DFT results

Compound & Symmetry & System & Functional & Remark & Result \\
\hline
methylated amorphous SiO2 (a model of SiOCH), with 2.8 Si-CH3 and 1.4 OH per nm² & - & bis(dimethylamino)dimethylsilane adsorbed, 1.45 nm² cell & transition-state theory on optB88-vdW//r2SCAN+rVV10 & not checked against measurements; one patch of a glass that a learned potential made; the slab may have a lower form & Arrhenius E_des for intact molecular desorption at 250 °C 1.00 eV; decadic logarithm of the molecular desorption rate constant in s⁻¹ at 150 °C 6.3; decadic logarithm of the molecular desorption rate constant in s⁻¹ at 250 °C 8.6; decadic logarithm of the molecular desorption rate constant in s⁻¹ at 350 °C 10.1; decadic logarithm of the molecular desorption rate constant in s⁻¹ at 450 °C 11.2 \\
HfZrO4 (hafnium zirconate) & Pc, monoclinic & point defect Pt(Hf), net magnetization 1 μB (q = -3), 0 μB (q = -4) & r²SCAN & it has rearranged away from the named sites; one charge is never the lowest (negative U); one vibration describes it poorly; such barriers missed their lab check, and real ones can be far lower & classical barrier for electron capture at charge state -3 (configuration-coordinate diagram) 0.02 eV; nonradiative electron capture barrier in the Marcus approximation, charge state -3 before capture 0.01 eV \\